At the r2SCAN+rVV10 with HSE06 band edges level, a missing cesium atom in rhombohedral CsPrS₂ (R-3m) (at the defect's most favorable μ limit) (remark: further charges may be stable) shows a formation energy ΔEf with the Fermi level at the center of the bandgap of 0.57 eV.
At the r2SCAN+U level, a (001)-oriented surface of orthorhombic BaTm₂CoO₅ (Pnma) (top layer Co, then 2 O) shows a specific surface energy of 1.43 J m⁻².
At the HSE06 level, a (010)-oriented surface of monoclinic YbTaO₄ (P2/c) (top layer 2 O, then Yb, from the bulk band edges) shows an ionization energy of 8.83 eV.
At the r2SCAN level, a (110)-oriented surface of L21 Pd₂MnSn (top layer Pd₂MnSn, then Pd₂MnSn) shows a specific surface energy of 1.11 J m⁻².
At the r2SCAN level, a (10-11)-oriented surface of rhombohedral Y₄RhZn₂Al (R-3m) (top layer a half-occupied layer of Al, then Y) shows a vacuum work function of 3.39 eV.
According to r2SCAN, a (100)-oriented surface of orthorhombic TaFeGe (Pnma) (top layer Ta, then Fe) has a specific surface energy of 2.63 J m⁻².
At the r2SCAN level, a (102)-oriented surface of orthorhombic Mg₄(CN₂)N₂ (Pnma) (top layer N (out of MgCN₅), then C (out of MgC), Mg (out of MgC), Mg, MgN, MgCN₄ (out of MgCN₅) and 2 N, from the bulk band edges) shows an EA of 1.91 eV.
At the r2SCAN with HSE06 band edges level, substitutional silver on the silicon site in β-Si₃N₄ (at the defect's most favorable μ limit) shows a formation energy ΔEf with the Fermi level at the center of the bandgap of 6.72 eV.
According to r2SCAN, a (100)-oriented surface of tetragonal TiRh (top layer Rh, then Ti) has a vacuum work function of 4.22 eV.
According to r2SCAN, the (100) surface of NiHg4 (Im-3m) (ending in half a plane of Hg over Ni) has a vacuum work function of 3.97 eV.
According to r2SCAN+rVV10, Pb2CdO2I2 (C2/m) has a volume of 25.4 Å^3/atom.
At the HSE06 level, a (10-11)-oriented surface of rhombohedral K₂SrNb₆Cl₁₈ (R-3) (top layer Cl, then 2 Cl, from the bulk band edges) shows an EA of 3.78 eV.